Simulation summary

amorphous Si3N4, surface groups: 4.3 NH2/nm² + 4.3 NH/nm², reaction N-H* + SiMe2(tBu)(NMe2) → N-SiMe2(tBu)* + HNMe2 (SiMe2(tBu)(NMe2) = (tert-butyl)(dimethylamino)dimethylsilane), 1.16 nm² supercell by optB88-vdW//r2SCAN+rVV10 (remark: r2SCAN+rVV10 missed its lab check on barriers; its edge-sharing tetrahedra may be unusually reactive; one patch of a glass that a learned potential made; the slab has a lower form) -> activation barrier from the adsorbed state 1.57 eV, energy of the transition state with respect to the separated reactants 0.71 eV
moly disilicide (MoSi2) (No. 139), Cu diffusion by exchange with a vacancy, replacing molybdenum, with a molybdenum-site vacancy as its partner by PBEsol on r2SCAN geometries (remark: not checked against measurements; an upper bound; activation energies built on it missed their lab check) -> E_m in the (001) plane 6.23 eV, upper limit on the migration energy for diffusion in all three dimensions 6.79 eV, E_saddle,max (solute hops) − E_min (solute–vacancy pair) 2.50 eV
2% biaxially tensile-strained free-standing ML 2H-WSe2 containing one Nb_W defect by rev-vdW-DF2 -> favoured charge state q for E_F in the middle of the gap -1 e
reaction Al(Me-amd)Cl2* → AlCl2* + Me-amd* on Al-terminated RuAl(100), Me-amd: N,N'-dimethylacetamidinate by RPBE//rev-vdW-DF2 (remark: this method puts whole depositions too far uphill) -> reaction energy for separately adsorbed reactants and products 0.13 eV
clean Co(0001) surface, surface Co atom (bonded to 9 Co, and to 2 C of the adsorbate; 0.2 Å above the adsorbate-free surface's top heavy atom) beside intact adsorbed acetylacetone (enol), adsorbate coverage of 1.19 per nm² by r2SCAN on r2SCAN+rVV10 geometries -> Co Bader charge (ground state) 0.07 e, Bader charge on core-ionised Co, counting the hole's positive charge -0.03 e, on-site spin magnetic moment μ_s of Co (ground state, no core hole) 1.44 μB, site-resolved Co spin moment after core-hole creation 0.28 μB
P-doped wurtzite Al0.67Sc0.33N (8.33% anion substitution), unstressed, disorder represented by a single Al32Sc16P4N44 quasirandom cell by r2SCAN+rVV10 (remark: the same calculation in HSE06 missed its lab check) -> computed band gap (counting any defect levels) 2.2 eV
amorphous organosilicate dielectric (SiCOH) averaging 0.33 methyl groups per silicon atom (simulated as Si30C10O55H30), one CO molecule, at rest in the lowest-energy site of one cell, centered 3.34 Å from the nearest atom of the pristine glass, shortest contact C–H 2.93 Å by r2SCAN+rVV10 (remark: the glass is a bond-switching model) -> highest harmonic frequency of the guest (host atoms fixed) 2190 cm⁻¹, harmonic wavenumber ν̃ of the 2nd highest guest mode in a rigid glass matrix 120 cm⁻¹, ω_harm of the guest (3rd highest mode, fixed host) 80 cm⁻¹, harmonic vibrational frequency of the guest's 4th highest mode with the glass atoms frozen 60 cm⁻¹, harmonic vibrational frequency of the guest's 5th highest mode with the glass atoms frozen 50 cm⁻¹, harmonic vibrational frequency of the guest's 6th highest mode with the glass atoms frozen 30 cm⁻¹
one Au adatom on unsupported graphene with a divacancy whose 4 edge carbons are replaced in alternation by N and O by r2SCAN+rVV10 (remark: this method missed its lab check) -> binding strength at the deepest site, measured from the isolated atom (positive if bound) 0.88 eV, energy at the penetration transition state, referenced to the free atom 0.01 eV, most favorable site energy measured from bulk gold 2.94 eV, energy relative to bulk Au at the transition state for passing through 3.82 eV, energy at the global minimum site vs. adatom on the pristine sheet -0.37 eV, E_TS for penetration vs. adatom on the pristine sheet 0.51 eV